Simulation summary

1. wurtzite AlN, Mg_Al-Li_Al associate, charge 0, spin 3/2, about Cs symmetry, nucleus: Al with 4 N at 1.87 to 1.89 Å, 3.74 Å from the atom with the most spin, mean of 2 alike: DD-PBE0 on HSE06 geometries e²qQ/h of ²⁷Al 4.04 MHz, integrated spin magnetization in the atom's Voronoi volume -0.002 electrons
2. wurtzite AlN with Zn on 8.33% of the cation sites and Hf on 8.33% of the cation sites, (0001) film at -1% biaxial strain, one quasi-random Al40Zn4Hf4N48 cell, lowest unconstrained path found for polarization reversal in 48 formula units: LDA (remark: not checked against measurements) ferroelectric switching barrier 91.3 meV per formula unit
3. indium gallium oxide (amorphous, 2 In per 1 Ga), O atom (bonded to 2 In and 1 Ga; 3.47 Å from the defect) at an O vacancy holding one H (charge +1; as H on metal; the missing O was bonded to 1 In and 2 Ga; nearest metals In at 1.6 Å, Ga at 1.9 Å, Ga at 3.2 Å, In at 3.2 Å and Ga at 3.3 Å): r²SCAN (remark: such values missed their lab check; a learned potential made the glass; includes a lasting rearrangement of the glass) ¹⁷O quadrupolar coupling constant C_Q 5.09 MHz, EFG asymmetry parameter η 0.16
4. gaseous GeEt4, name: tetraethylgermane: binary-encounter-Bethe (BEB) theory on G0W0 levels//ωB97X-D3(BJ) (remark: this method missed its lab check) maximum total electron-impact ionization cross section 28.7 Å²
5. aqueous equilibrium [Y(SO4)(H2O)7]⁺ + SO4²⁻ ⇌ [Y(SO4)2(H2O)7]⁻, ligand, in any protonation state: sulfate: ωB97M-V/SMD//B3LYP-D4 with no outer waters (remark: this method missed its lab check; the method's mean absolute error on like measurements is 9.3 log units) log10 K_assoc at T = 25 °C 5.4, standard Gibbs free energy change for the reaction at 25 °C -30.8 kJ/mol
6. 3-atom Re cluster on α-cristobalite SiO2(101) with 4.9 F per 100 Å², lowest-energy structure found, unreacted with the surface: rev-vdW-DF2 (remark: the same calculation in r2SCAN+rVV10 missed its lab check; rests on an intact structure that is metastable against reacting with the surface; a cluster changed between flat and heaped in this method) energy gain per atom on clustering of isolated adatoms (positive if clustering is favorable) 2.71 eV, energy per atom above the bulk-metal reference 5.22 eV, binding energy per atom relative to free atoms (positive = bound) 2.86 eV
7. gallium zinc oxide (amorphous, 2 Ga per 1 Zn), O atom (bonded to 1 Ga and 3 Zn; 3.51 Å from the defect) at interstitial H (charge +1; as a hydroxyl; nearest metals Ga at 2.4 Å, Zn at 2.5 Å, Ga at 2.6 Å, Ga at 3.0 Å and Ga at 3.1 Å): LAK on r2SCAN geometries (remark: such values missed their lab check; a learned potential made the glass; the sign means little, as η is near 1) ¹⁷O quadrupolar coupling constant C_Q 2.81 MHz
8. SiC [F-43m], one-dimensional strain normal to (111), laterally clamped: RPBE tensile Cauchy stress σ at a strain of 16.5% 41.8 GPa, tensile Cauchy stress σ at a strain of 18% 39.4 GPa